crystal & symmetry & functional & superconducting thermodynamic critical field B$_{c}$ at T = 0 K [mT] \\
\hline
PdTe$_{2}$ (palladium ditelluride) & #164 & derived from Eliashberg theory (on r²SCAN's linear response, with PBEsol's spin-orbit correction) & 10 \\
Sc$_{3}$Sb$_{2}$Se & #71 & Eliashberg theory (on r²SCAN's linear response, with PBEsol's spin-orbit correction) & 0 \\